{"formula": "C15 SrRh2", "xc": "r²SCAN", "formation enthalpy [eV/atom]": -0.3}
{"formula": "Ba3SrZn2W2O12", "sg": "R3m", "xc": "r²SCAN+rVV10", "shear modulus of elasticity [GPa]": 69, "modulus of elasticity [GPa]": 179}
{"formula": "Sb16Te3", "sg": "R-3m", "xc": "r²SCAN+rVV10", "B_0 [GPa]": 39}
{"formula": "B2 MnNi", "sg": "Pm-3m", "case": "interstitial B", "xc": "r²SCAN", "remark": "for that concentration alone", "B–host binding energy for a single guest atom [eV]": -1.62}